wurtzite InN, La_{In} center, charge state 0, orientational average by PBEsol (partly with r2SCAN force constants) + T-matrix and Boltzmann transport (remark: the same calculation in r2SCAN missed its lab check; the host's gap nearly or wholly closes in this functional) → defect concentration for a 10% reduction in lattice thermal conductivity at 300 K 9.3e+18 cm⁻³, defect concentration for a 50% reduction in lattice thermal conductivity at 300 K 1.5e+20 cm⁻³